{"compound": "orthorhombic C4H10N2O4", "space_group": "#56", "system": "(010) plane strained biaxially by +2%", "method": "r²SCAN+D3(BJ)-ATM", "elastic strain energy [meV atom⁻¹]": 0.553, "average in-plane stress (tensile positive) [GPa]": 0.509}
{"compound": "Sb2Se2S", "space_group": "R3m", "method": "rev-vdW-DF2", "remark": "doubtful: the gap is so narrow that the bands may be inverted", "CBM effective mass [m_e]": 0.42}